Simulation summary

According to MACE-MPA-0+D3(BJ) (machine-learned potential), orthorhombic S1 Se2 Te1 Zn4 [Pmm2] has a formation energy per atom of -0.63 eV per atom.
At the LDA level, tetragonal Cu4 In1 [I4/m] (remark: doubtful: it includes the strain energy of another functional's geometry) shows a formation energy per atom of 0.02 eV per atom.
At the r²SCAN level, trigonal Al1 Fe9 Zn2 [P-3m1] shows a formation energy per atom of -0.05 eV per atom.
According to r²SCAN, orthorhombic Ni1 Pt2 W1 [Pmmm] has a formation energy per atom of -0.22 eV per atom.
According to r²SCAN+rVV10, rhombohedral Se3 Si1 Zn1 [R-3] (remark: doubtful: it includes the strain energy of another functional's geometry) has a formation energy per atom of -0.44 eV per atom.
According to r²SCAN, monoclinic Br3 Hg3 N1 [Pm] has a formation energy per atom of -0.14 eV per atom.
According to GGA-PBEsol, tetragonal Ag1 Ba1 In2 Zn1 [I4mm] has a formation energy per atom of -0.33 eV per atom.
According to rVV10, monoclinic Hf2 S1 Se5 Sn1 [Cm] has a formation energy per atom of -0.96 eV per atom.
At the r²SCAN level, rhombohedral F1 Mg2 N1 [R-3m] shows a formation energy per atom of -1.96 eV per atom.
At the PET-OMat-S (machine-learned potential) level, monoclinic Al1 Ga1 In1 P2 Sb1 [Cm] shows a formation energy per atom of -0.22 eV per atom.
At the BEEF-vdW level, Zr2TaSe4Te2 [C2/m] shows a formation energy per atom of -0.96 eV per atom.
According to AM05, Hf2CdN [Cmcm] (remark: doubtful: it includes the strain energy of another functional's geometry) has a formation energy per atom of -1.01 eV per atom.